We ran HSE06-D3(BJ)//r2SCAN+rVV10 on the reaction SiH2Cl2(g) → SiHCl2* + H* (dissociative adsorption) at the two atoms of one dimer (bare Ge and bare Ge) on clean Si0.5Ge0.5(001)-(2×1), coherently strained to the Si lattice constant (−2.0%) (2.36 nm² cell) (remark: r2SCAN+rVV10 missed its lab check on barriers; one random arrangement of the alloy) and found that its ΔE‡ (from the adsorbed state) is 0.60 eV, its E_TS relative to separated reactants is 0.07 eV, its reverse activation energy is 1.87 eV and its overall activation energy, largest rise from any state to a later one is 0.60 eV.

When the reaction C2H2(g) → C2H2* (addition to dangling bonds; one C atom bonds to the bare site) at a bare Si atom at a step's edge on otherwise H-covered 4H-SiC(000-1) with bilayer steps (a neighbouring Si bears H, 2.62 nm² cell) is calculated with RPBE//r2SCAN+rVV10 (remark: r2SCAN+rVV10 missed its lab check on barriers; a lower path may exist), the ΔE‡ (from the adsorbed state) is 0.18 eV, the E_TS relative to separated reactants is 0.22 eV, the reverse activation energy is 0.79 eV and the overall activation energy, largest rise from any state to a later one is 0.22 eV.

When the reaction [C6H5S]* + Ru(tmm)(CO)3 → [C6H5S]Ru(tmm)(CO)2* + CO (Ru(tmm)(CO)3 = tricarbonyl(trimethylenemethane)ruthenium) at a full inhibitor layer of benzenethiol (bound by PhSH → C6H5S* + ½ H2; 2.8 per nm²) on bare TiN(100) (1.78 nm² cell) is calculated with r2SCAN+rVV10 (remark: not checked against measurements; a higher saddle may lie on the way; a spectator ligand has slipped on or left its metal; an unconfirmed saddle; its electronic state is in doubt), the barrier height measured from the adsorbed state is 1.51 eV.

We ran HSE06-D3(BJ)//r2SCAN+rVV10 on the reaction SiCl2(g) + H* → SiHCl2* (insertion in a surface bond) at a surface Si atom on Si(111) surface with H termination (1.15 nm² cell) (remark: not checked against measurements) and found that its ΔE‡ (from the adsorbed state) is 0.42 eV, its E_TS relative to separated reactants is -0.14 eV, its reverse activation energy is 1.96 eV and its overall activation energy, largest rise from any state to a later one is 0.42 eV.